monoclinic hafnium oxide (No. 14), Nb-on-Hf substitution paired with a H interstitial defect, total magnetic moment 0 μB for q = 0 and 1 μB for q = -1
functional: r²SCAN
remark: the host also self-traps holes; such energies were too low in their lab check
E_em for hole capture at q = -1 (vertical, if radiative): 2.74 eV
optical ionization energy (vertical) for hole detrapping from charge 0: 4.42 eV